Formula  Symmetry  Functional  Remark  Net magnetic moment [μB/atom]  experiment
PdIn$_{2}$Te$_{4}$  I4/m  r2SCAN meta-GGA  -  0.00  -
As2O3  Pnma  r2SCAN+D4  -  0.00  -
Os$_{2}$ZrSn  Fm$\bar{3}$m  r2SCAN meta-GGA  -  0.00  -
chalcopyrite ZnGeP2  I-42d  r2SCAN meta-GGA  -  0.00  -
SmZn$_{5}$  P6/mmm  r2SCAN+rVV10  4f moments left out  0.00  -
NaCrSnO$_{4}$  Pm  r2SCAN meta-GGA  -  0.00  -
Li$_{2}$Ag$_{2}$IrO$_{4}$  P4$_{2}$/m  r2SCAN meta-GGA  -  0.00  -
Ba$_{3}$Dy$_{2}$O$_{6}$  R$\bar{3}$c  HSE06 hybrid DFT  4f moments left out  0.00  -
AuInSiSe$_{4}$  C2/c  r2SCAN+rVV10  -  0.00  -
Cs$_{2}$MgSn$_{3}$Ge  R3m  r2SCAN meta-GGA  -  0.00  -
RbCa(OH)3  R3  optB86b-vdW  -  0.00  -
Na$_{4}$I$_{3}$Br  Cmcm  DFT (PBE)  -  0.00  -
PuNi3-type ThFe$_{3}$  -  r2SCAN meta-GGA  -  1.62  saturation moment per atom 1.03 μB (PuNi3 type, 0 K)
Sr2CrRuO6  R-3  r2SCAN+rVV10  -  0.00  -
KGdCu2F8  I422  r2SCAN meta-GGA  -  0.00  -
CaTaO2N  Pna21  r2SCAN+rVV10  -  0.00  -